compound; symmetry; method; remark; energy relative to the Cmcm structure [meV/atom]
hafnium monosilicide; F-43m; r2SCAN+SOC; -; 1321
zirconium monosilicide; F-43m; optPBE-vdW; -; 1235
nickel monoboride; I4_1/amd; DFT-HSE06; doubtful: it includes the strain energy of another functional's geometry; 32.35
zirconium disilicide; I4/mmm; MACE-MPA-0 (machine-learned potential); -; 244.8
NbSi; Fm-3m; OFR2; doubtful: it includes the strain energy of another functional's geometry; 346.0
VB; I41/amd; PET-OMAD-S (machine-learned potential); -; 2.17